DFT results

In experiments on ZnO (P63mc), the electron mobility is 200 cm²/(V s) (zincite, lattice mobility), the electron mobility is 150 cm²/(V s) (in the basal plane) and the electron mobility is 167 cm²/(V s) (along c).
Task: estimate the PBEsol on HSE06 bands + spin-orbit coupling result for wurtzite ZnO [P63mc, No. 186].
Answer: isotropically averaged electron mobility μe at 300 K 315.6 cm²/(V s), μe,ab (300 K) 340.2 cm²/(V s), μe,∥c (300 K) 266.4 cm²/(V s), mean μe in the strained plane at 300 K 340.2 cm²/(V s) and electron mobility μ⊥ (perpendicular to the strained plane, T = 300 K) 266.4 cm²/(V s)

In the lab, BN (cubic, F-43m) shows an electron mobility of 200 cm²/(V s) (300 K), a hole mobility of 500 cm²/(V s) (5e+18 carriers per cm³, Hall mobility, p-type) and a hole mobility of 500 cm²/(V s) (300 K).
Task: estimate the PBEsol on HSE06 bands + spin-orbit coupling result for BN [P-6m2, No. 187].
Answer: isotropically averaged electron mobility μe at 300 K 35.15 cm²/(V s), μe,ab (300 K) 50.66 cm²/(V s), μe,∥c (300 K) 4.140 cm²/(V s), directionally averaged hole mobility at 300 K 91.55 cm²/(V s), in-plane (ab) hole mobility at 300 K 133.0 cm²/(V s) and out-of-plane (c-axis) hole mobility at 300 K 8.613 cm²/(V s)

Task: estimate the PBEsol on HSE06 bands + spin-orbit coupling result for rock-salt SrSe (+6.75% shear deformation between [001] and [110]).
Answer: isotropically averaged electron mobility μe at 300 K 53.86 cm²/(V s) and directionally averaged hole mobility at 300 K 36.03 cm²/(V s)